DFT results

When orthorhombic Cr₂TaNbO₈ [C222, orthorhombic] is calculated with MACE-MPA-0 (machine-learned potential), the isotropic aggregate VS is 3.361 km/s and the elastic Debye temperature θD is 483.8 K.
When monoclinic Ga₄As₂BrCl [Pm, monoclinic] is calculated with MACE-MPA-0 (machine-learned potential) (remark: doubtful: it relaxed to a cell whose proportions differ from the given one's by over 8%), the isotropic aggregate VS is 1.617 km/s and the elastic Debye temperature θD is 172.7 K.
We ran DFT-r2SCAN on cubic Y₃ScCu₄ [Im3̄m, cubic] and found that its isotropic aggregate VS is 2.506 km/s and its elastic Debye temperature θD is 307.7 K.
We ran DFT-r2SCAN on Sn3SiGe4 [P-43m] and found that its isotropic aggregate VS is 2.781 km/s and its elastic Debye temperature θD is 306.7 K.
We ran DFT-PBEsol on rhombohedral Cs₂CdSeSO₆ [R3m, rhombohedral] and found that its isotropic aggregate VS is 1.930 km/s and its elastic Debye temperature θD is 245.1 K.
We ran rigid-ion Morse (force field) on trigonal Ba₂SrSn₃O₉ [P3̄m1, trigonal] and found that its isotropic aggregate VS is 3.651 km/s and its elastic Debye temperature θD is 502.6 K.
When tetragonal Sr₂Ca₂AsPBr₂ [I4/mmm, tetragonal] is calculated with PET-OMAD-S+D3(BJ) (machine-learned potential), the isotropic aggregate VS is 2.634 km/s and the elastic Debye temperature θD is 292.1 K.
When Sc3InAlGaN6 [Cm] is calculated with DFT-PBEsol, the isotropic aggregate VS is 4.786 km/s and the elastic Debye temperature θD is 718.8 K.
We ran DFT-PBEsol on monoclinic Li₃InCo₂O₆ [C2/m, monoclinic] and found that its isotropic aggregate VS is 3.257 km/s and its elastic Debye temperature θD is 522.8 K.
We ran PW91 on cubic SrCaOsH₆ [F4̄3m, cubic] and found that its isotropic aggregate VS is 2.560 km/s and its elastic Debye temperature θD is 374.3 K.
We ran PET-OMAD-S (machine-learned potential) on monoclinic PdPtAs₄ [P2₁/c, monoclinic] and found that its isotropic aggregate VS is 2.681 km/s and its elastic Debye temperature θD is 339.8 K.
When monoclinic ZnCd₄HgS₆ [Pm, monoclinic] is calculated with Stillinger-Weber (force field), the isotropic aggregate VS is 2.575 km/s and the elastic Debye temperature θD is 295.8 K.
We ran PET-MAD-S 1.6 (machine-learned potential) on orthorhombic HfTi₂N₃ [Immm, orthorhombic] and found that its isotropic aggregate VS is 4.081 km/s and its elastic Debye temperature θD is 619.8 K.
When InGa3N4 [P-43m] is calculated with DFT-r2SCAN, the isotropic aggregate VS is 3.796 km/s and the elastic Debye temperature θD is 544.8 K.
We ran DFT-r2SCAN on orthorhombic HfGeO₄ (hafnium germanate) [Cmmm, orthorhombic] and found that its isotropic aggregate VS is 3.933 km/s and its elastic Debye temperature θD is 587.5 K.
When rhombohedral Co₂Cr₃FeO₈ [R3̄m, rhombohedral] is calculated with rigid-ion Morse (force field) (remark: not the ground state), the isotropic aggregate VS is 3.772 km/s and the elastic Debye temperature θD is 574.8 K.
When orthorhombic Na₉Sb₂P [Immm, orthorhombic] is calculated with DFT-PBEsol, the isotropic aggregate VS is 2.212 km/s and the elastic Debye temperature θD is 253.0 K.
We ran PET-OMat-S (machine-learned potential) on Li6VBr7Cl [I4mm] and found that its isotropic aggregate VS is 1.973 km/s and its elastic Debye temperature θD is 233.3 K.
We ran PET-OMAD-S (machine-learned potential) on triclinic In₂AlGaS₆ [P1, triclinic] and found that its isotropic aggregate VS is 2.192 km/s and its elastic Debye temperature θD is 251.4 K.
When YScAl4N6 [Pm] is calculated with PET-MAD-S 1.6+D3(BJ) (machine-learned potential), the isotropic aggregate VS is 5.278 km/s and the elastic Debye temperature θD is 799.8 K.
We ran MACE-MPA-0 (machine-learned potential) on rhombohedral MgZnSi₂O₆ [R3, rhombohedral] and found that its isotropic aggregate VS is 4.764 km/s and its elastic Debye temperature θD is 753.5 K.
When cubic HfSc₃N₄ [Pm3̄m, cubic] is calculated with PET-MAD-S 1.6 (machine-learned potential), the isotropic aggregate VS is 5.166 km/s and the elastic Debye temperature θD is 754.7 K.
When rhombohedral In₂AlGaO₆ [R3, rhombohedral] is calculated with MACE-MPA-0 (machine-learned potential), the isotropic aggregate VS is 3.561 km/s and the elastic Debye temperature θD is 530.0 K.
When triclinic SnSiGeO₆ [P1, triclinic] is calculated with DFT-PBE, the isotropic aggregate VS is 2.295 km/s and the elastic Debye temperature θD is 305.3 K.
We ran PET-OMat-S (machine-learned potential) on Os3RuP8 [C2/m] and found that its isotropic aggregate VS is 3.902 km/s and its elastic Debye temperature θD is 523.0 K.
When cubic NaLi₃I₄ [Pm3̄m, cubic] is calculated with DFT-PBEsol, the isotropic aggregate VS is 1.761 km/s and the elastic Debye temperature θD is 192.2 K.
We ran PET-OMat-S (machine-learned potential) on monoclinic ZnIn₂Te₃Se [Cm, monoclinic] and found that its isotropic aggregate VS is 1.657 km/s and its elastic Debye temperature θD is 169.6 K.
We ran DFT-PBE on Ga4ScAlN6 [Cm] and found that its isotropic aggregate VS is 4.104 km/s and its elastic Debye temperature θD is 594.5 K.
We ran MACE-MPA-0 (machine-learned potential) on monoclinic VW₂Si₃Ge₃ [Cm, monoclinic] and found that its isotropic aggregate VS is 3.849 km/s and its elastic Debye temperature θD is 522.6 K.
We ran PET-MAD-S 1.6 (machine-learned potential) on cubic Mg₈SiGe₃ [Pm3̄m, cubic] and found that its isotropic aggregate VS is 4.053 km/s and its elastic Debye temperature θD is 478.6 K.
When monoclinic TaNb₃P₄ [C2, monoclinic] is calculated with PET-MAD-S 1.6 (machine-learned potential), the isotropic aggregate VS is 3.586 km/s and the elastic Debye temperature θD is 471.6 K.
We ran PET-OMat-S (machine-learned potential) on orthorhombic Al₃InPAs₂Sb [Amm2, orthorhombic] and found that its isotropic aggregate VS is 2.302 km/s and its elastic Debye temperature θD is 280.0 K.